First-principles data

Calculations on HgPd5Se (P4/mmm, tetragonal) (r2SCAN structure) with LAK yield an average Fermi velocity of 4.84 ×10⁵ m/s.
With rev-vdW-DF2, we obtain for Ni substituting for one Co atom at a depth of 0.9 Å in Co/Si-terminated CoSi(100) (remark: this method missed its lab check on pure metals) an impurity segregation energy, E(this site) − E(same site type 4.3 Å deep) of -0.08 eV.
Calculations on tricarbonyl(trimethylenemethane)ruthenium adsorbed on a full inhibitor layer of bis(dimethylamino)dimethylsilane (bound by SiMe2(NMe2)2 + H* → SiC4H12N* + C2H7N; 1.7 per nm²) on amorphous HfO2 surface bearing 6.7 OH groups per nm² (1.19 nm² cell) with r2SCAN+rVV10 (remark: not checked against measurements; one patch of a glass that a learned potential made) yield a molecular adsorption energy, E(surface + molecule) − E(surface) − E(molecule) of -0.54 eV.
With r2SCAN+rVV10, we obtain for BCl3 on a-SiO2 with 4.1 F per nm² (coverage 0.69 per nm², intact) (remark: one small patch, and a learned potential made the glass; the surface is metastable, as it has a lower form; at best metastable, as a reacted form is lower in r2SCAN+rVV10) a min. nonbonded d(Cl···O), Cl in adsorbate, O in surface of 3.22 Å and a largest B-Cl bond length change, adsorbed minus free molecule of 0.002 Å.